{"formula": "elementary step CH₃CH₂I* → CH₂CH₂I* + H* on the Rh(111) surface precovered by 2.5 Me-amd nm⁻²", "case": "1.57 nm² cell, Me-amd: N,N'-dimethylacetamidinate", "xc": "rev-vdW-DF2", "remark": "this method missed its lab check on clean surfaces' barriers; a reactant or product has no intact minimum", "activation energy from the adsorbed reactant [eV]": 1.00, "apparent activation energy relative to the gas-phase reactant [eV]": -0.03}
{"formula": "amorphous indium gallium zinc oxide with an atomic ratio of In:Ga:Zn = 1:4:1", "case": "O atom (bonded to 2 In and 1 Ga; 3.68 Å from the defect) at an O vacancy (charge 0; the missing O was bonded to 3 Ga; nearest metals Ga at 1.4 Å, Ga at 1.7 Å, Ga at 2.0 Å, Ga at 3.3 Å and Ga at 3.7 Å)", "xc": "LAK on r²SCAN geometries", "remark": "such values missed their lab check; a learned potential made the glass; includes a lasting rearrangement of the glass; the sign means little, as η is near 1", "¹⁷O quadrupolar coupling constant C_Q [MHz]": 3.00}
{"formula": "amorphous In-Ga-O with In:Ga = 1:2", "case": "O atom (bonded to 1 In and 2 Ga; 2.81 Å from the defect) at interstitial H (charge -1; as a hydroxyl; nearest metals Ga at 2.4 Å, In at 2.6 Å, Ga at 2.7 Å, Ga at 2.8 Å and Ga at 3.1 Å)", "xc": "LAK on r²SCAN geometries", "remark": "such values missed their lab check; a learned potential made the glass; metals trap two of the electrons, and in HSE06 such forms are almost never as stable as charge +1; includes a lasting rearrangement of the glass", "¹⁷O quadrupolar coupling constant C_Q [MHz]": 4.36}
{"formula": "MoO(CH₃O)₂Cl₂ + CH₃OH → MoO(CH₃O)₃Cl + HCl (gas-phase protonolysis)", "xc": "ωB97M-V//ωB97X-D3(BJ)", "remark": "this method missed its lab check on activation energies; the saddle lies below the separated products", "enthalpy of the singlet transition state relative to the separated reactants at 298 K [kJ mol⁻¹]": -4.1}
{"formula": "(001) face of bare monoclinic WO₃", "case": "ordered monolayer of the phosphonic acid C11H26NO3P (R-PO(OH)2 → RPO3H* + H*, R = 11-aminoundecyl, H* on a surface anion), 1.84 molecules per nm², 1 per cell", "xc": "r²SCAN+rVV10 on rev-vdW-DF2 geometries", "remark": "not checked against measurements; protons moved, so the layer isn't quite the equation's product", "per-molecule reaction energy ΔE_r (from the uncoated surface and gaseous reactant, ΔE_r < 0 favorable) [eV]": -2.96}
{"formula": "the aqueous equilibrium [TiO(C2H4O2)(H2O)4]²⁺ + C2H4O2 ⇌ [TiO(C2H4O2)2(H2O)3]²⁺ + H2O", "case": "ligand, in any protonation state: acetate", "xc": "r²SCAN-D4/SMD//B3LYP-D4 with no outer waters", "remark": "not checked against measurements, and ωB97M-V/SMD's mean absolute error on binding constants is 9.3 log units", "log10 equilibrium constant (25 °C)": -2.2}
{"formula": "H₂O₂ on Me-amd-precovered Ir(111) (2.5 Me-amd/nm²)", "case": "1.61 nm² cell, Me-amd: N,N'-dimethylacetamidinate", "xc": "rev-vdW-DF2", "net atoms-in-molecules (AIM) charge of the adsorbate [e]": -0.14, "ΔWF on adsorption [eV]": 0.28, "ω_max of the adsorbate (harmonic) [1/cm]": 3178}
{"formula": "amorphous AlN with one added Ge atom", "case": "charge +1, Fermi level at mid-gap, mean over cells' lowest sites", "xc": "DD-PBE0 on r²SCAN geometries", "remark": "not checked against measurements; a learned potential made the glass; charge or spin leaves the guest in some cells", "solution energy relative to an isolated Ge atom [eV]": -1.65}
{"formula": "reaction IrF2* + H* → IrF* + HF* on Si-terminated IrSi(011) (axes b < a < c) precovered with 10.2 F per nm²", "case": "1.57 nm² cell", "xc": "rev-vdW-DF2", "remark": "this method missed its lab check on clean surfaces' barriers; the layer has a lower arrangement that the search missed; the surface itself rearranges; the search may have missed a lower arrangement of the layer; may include a further rebuilding of the surface; the clean surface's value is doubtful; the top lies below the separated reactants or products", "transition-state destabilization relative to the clean surface, both energies referenced to the gas (positive = less stable) [eV]": 1.26}
{"formula": "wurtzite GaN with Lu on 33.3% of the cation sites", "case": "(0001) film at -2% biaxial strain, one quasi-random Ga32Lu16N48 cell, uniform polarization reversal through the layered hexagonal structure", "xc": "DFT-LDA", "remark": "not checked against measurements", "polarization switching barrier [meV per formula unit]": 447.4, "energy offset of the reversed-polarization state from the starting state, without dopant migration [meV per formula unit]": 2.0, "P_sp (half the switching charge along c) [μC/cm²]": 124.1}
{"formula": "amorphous indium gallium zinc oxide with an atomic ratio of In:Ga:Zn = 1:2:1", "case": "O atom (bonded to 1 In and 2 Ga at 1.86 to 2.18 Å), defect-free, quenched sample 5", "xc": "HSE06 on r²SCAN geometries", "remark": "such values missed their lab check; a learned potential made the glass", "¹⁷O quadrupolar coupling constant C_Q [MHz]": 5.79}
{"formula": "α-cristobalite SiO₂(101) surface with 4.9 single silanol groups per nm²", "case": "band of the O-H stretch of hydrogen-bonded OH bonded to Ru and Si (one mode per cell) at the reacting site after the step O-Ru(C5H5)(CO)2* + H2O → O-Ru(OH)(CO)2* + CpH (earlier: RuCpEt(CO)2 binds at O-H and loses Et as C2H6), 1.6 nm² cell", "xc": "r²SCAN+rVV10", "remark": "such values missed their lab check in r2SCAN+rVV10; the product may have lower forms", "vibrational frequency in the harmonic approximation [1/cm]": 3594, "harmonic frequency with H replaced by D [1/cm]": 2616}